Computed values

| Compound | Symmetry | Functional | CIELAB lightness L* | a* (CIELAB colour) | Colour coordinate b* | CIELAB chroma C* |
|---|---|---|---|---|---|---|
| ScPTe | Pmmn | r2SCAN+rVV10 | 65 | 8 | -9 | 12 |